DFT results

| Compound | Space group | Case | Theory | Result |
|---|---|---|---|---|
| ordered W0.5Mo0.5S1.75Se0.25 | - | two-dimensional crystal, isotropic in-plane strain of +2% | DFT-PBE | mean NN distance 2.438 Å; geometric thickness (center to center of the outermost atoms) 3.295 Å; min. Mo–1NN distance 2.428 Å; d_max from Mo to its first coordination shell 2.548 Å |
| trigonal Co2NBr | P3m1 | - | MACE-MPA-0 (machine-learned potential) | volume 13.6 Å3/atom |
| cubic Pr3CdC | Pm-3m | - | PBE+U | magnetic moment 1.39 μB/atom |
| InAlPSb | P3m1 | - | MACE-MPA-0 (machine-learned potential) | G_VRH 25.38 GPa; VRH Young's modulus 66.52 GPa; C11 91.30 GPa; C12 45.24 GPa; C13 34.01 GPa; C33 118.3 GPa |